First-principles data

HSE06 predicts that Nb on Zr's site in monoclinic ZrO2 (space group P21/c) (charge -1, spin 1, about C1 symmetry, nucleus: Zr with 7 O at 2.05 to 2.29 Å, 3.43 Å from the atom with the most spin) (remark: hardly checked against measurements for such a metal; the isotropic part is numerically unsure by about 3 MHz; the isotropic part lacks core polarization) has an a_iso(⁹¹Zr) of -2.65 MHz.
PBEsol on HSE06 geometries gives Y on Zr's site in ZrSiO4 (space group I41/amd) (charge 0, spin 1/2, about C1 symmetry, nucleus: Zr with 8 O at 2.06 to 2.31 Å, 2.13 Å from the atom with the most spin) (remark: the defect's images may have set the spin's place; the isotropic part is numerically unsure by about 3 MHz; the isotropic part lacks core polarization) an a_iso(⁹¹Zr) of 7.03 MHz.